First-principles data

At the r2SCAN level, Co7Mn in P4/mmm shows an average volume per atom of 11.1 Å3/atom.